Simulation summary

At the r²SCAN level, AlInSe2 (space group Pmmm) (3/3 superlattice) shows a density of states within about 0.4 eV of the Fermi level of 0.244 states/eV per atom.
At the PBEsol level, CsKAgF5 (space group Pmm2) (2/2 superlattice) shows a density of states within about 0.4 eV of the Fermi level of 0.440 states/eV per atom.
At the PBEsol level, LaRu2AsSi (space group I4mm) shows a density of states within about 0.4 eV of the Fermi level of 0.446 states/eV per atom.
At the HSE12s level, rock-salt CdTe (space group Fm-3m) shows a density of states within about 0.4 eV of the Fermi level of 0.345 states/eV per atom.